First-principles data

cubic Y2O3 (space group Ia-3), Fe on Y's site, charge +1, spin 2, on the Y site with 6 O at a mean 2.28 Å, about Ci symmetry, nucleus: Y with 6 O at 2.25 to 2.43 Å, 3.48 Å from the atom with the most spin, mean of 2 alike by PBEsol on HSE06 geometries (remark: hardly checked against measurements for such a metal; the isotropic part lacks core polarization) -> isotropic HFCC of ⁸⁹Y -1.40 MHz, Y-89 axial HFCC b (A∥ = a_iso + 2b) -0.25 MHz